DFT results

When CuMgTeF (space group P4/nmm, tetragonal) is calculated with PBEsol, the lowest zone-center optical phonon frequency (negative if imaginary) is 60.82 1/cm. We ran PET-MAD-S 1.6 (machine-learned potential) on Pd2ScMg2 (space group C2/m, monoclinic) and found that its lowest zone-center optical phonon frequency (negative if imaginary) is 78.53 1/cm. When TlLa2NaTe4 (space group P2/m, monoclinic) is calculated with PBEsol, the lowest zone-center optical phonon frequency (negative if imaginary) is 34.51 1/cm. We ran SOGGA11 on niobium pentoxide (Nb2O5) (space group C2/m, monoclinic) (ε = +1.6% along [100], all other strain components zero) (remark: doubtful: it relaxed to a cell whose proportions differ from the given one's by over 8%) and found that its lowest zone-center optical phonon frequency (negative if imaginary) is 54.45 1/cm, its relative permittivity ε_r (electronic contribution, averaged over directions) is 3.954 and its direction-averaged n(0) is 1.988. Experiment gives unstrained Nb2O5 (B, C2/c) a refractive index of 2.64 (at 632.8 nm). We ran HSEsol on MoWTaHf (space group Pmmm, orthorhombic) and found that its lowest zone-center optical phonon frequency (negative if imaginary) is 117.0 1/cm. We ran PBEsol on Zn4HfMg (space group P6/mmm, hexagonal) and found that its lowest zone-center optical phonon frequency (negative if imaginary) is 101.1 1/cm, its phonon-limited basal-plane resistivity at 300 K is 11.61 μΩ-cm, its c-axis ρ_e-ph at 300 K is 10.06 μΩ-cm, its electron-phonon coupling parameter is 0.273 and its electron mean free path at 300 K is 12.37 nm. When Sc3Sb2Se (space group Immm) (-3.6% uniaxial strain along [100], other dimensions held) is calculated with HSE06, the lowest zone-center optical phonon frequency (negative if imaginary) is 62.13 1/cm. We ran LDA on InYN2 (space group I4_1/amd, tetragonal) and found that its lowest zone-center optical phonon frequency (negative if imaginary) is 121.5 1/cm.